Simulation summary

an isolated pair of neutral Na and I atoms, lowest electronic state found, relative to the separate atoms / scalar-relativistic r2SCAN (remark: not checked against measurements) / E$_{int}$ at R = 0.5 Å: 1123.2 eV / E$_{int}$ at R = 0.6 Å: 656.7 eV / E$_{int}$ at R = 0.7 Å: 409.5 eV / E$_{int}$ at R = 0.8 Å: 255.5 eV / E$_{int}$ at R = 0.9 Å: 158.7 eV / E$_{int}$ at R = 1 Å: 100.3 eV
Si (001) (2×1 phase, H-capped elsewhere), band of the bend of GeH bonded to two Si (mixed with the bend of H bonded to Ge and Si; the higher in wavenumber of 2 such; one mode per cell) at the reacting site after the step Cl* + H* → HCl(g) (with both atoms from the first of two neighbouring top atoms that aren't dimerised (SiH-Cl and GeH-H); each site atom also has an outer H), 2.4 nm² supercell / r2SCAN+rVV10 (remark: the product may have lower forms) / weight of the assigned motion in the band: 74 %
gas-phase dissociation GaMeCl2⁺ → GaMeCl⁺ + Cl / ωB97M-V//ωB97X-D3(BJ) (remark: not checked against measurements) / D(0 K): 1.02 eV
amorphous multicomponent oxide with In, Ga and Zn cations in a mole ratio of 3:1:2, Ga atom (bonded to 4 O; 3.89 Å from the defect) at interstitial H (charge -1; as a hydroxyl; nearest metals Ga at 2.4 Å, In at 2.6 Å, In at 2.7 Å, Zn at 3.3 Å and In at 3.6 Å) / HSE06 on r2SCAN geometries (remark: such values missed their lab check; a learned potential made the glass; it may ionize in a larger cell; metals trap two of the electrons, and in HSE06 such forms are almost never as stable as charge +1) / gallium-71 quadrupolar coupling C_Q: 11.9 MHz